Simulation summary

## Si-substituted GaAlAs2 (P-4m2, 6.25% of Al atoms replaced, dopant density 6.8×10²⁰ cm⁻³), ordered alloy, periodic dopants in charge state q = 0, undoped lattice parameters from r2SCAN, w/o SOC
LAK on r2SCAN geometries results
remark: not checked against measurements
energy separation of the Γ valley from the lowest conduction band minimum in the undoped crystal: 0.143 eV
doping-induced change in the conduction valley offset EΓ − Ec: -0.020 eV
undoped-host energy of the Γ–M conduction valley 0.94 of the way from Γ toward M, measured from the CBM: 0.248 eV
change on doping of the conduction-band valley energy at 0.94 from Γ to M relative to EC: 0.007 eV

## Fd-3m germanium host with vanadium impurities at 3.12% occupancy of the Ge site (1.4×10²¹ cm⁻³), neutral dopants arranged periodically, fixed undoped r2SCAN cell, without spin-orbit interaction, Ec evaluated at L
r²SCAN results
remark: not checked against measurements
energy separation of the Γ valley from the lowest conduction band minimum in the undoped crystal: -0.062 eV
doping-induced change in the conduction valley offset EΓ − Ec: 0.092 eV
position of the conduction band's Δ minimum (k = 0.81 ΓX) with respect to Ec before doping: 0.346 eV
change with doping in the height above the conduction band edge of the valley lying 0.81 of the way from Γ to X: 0.017 eV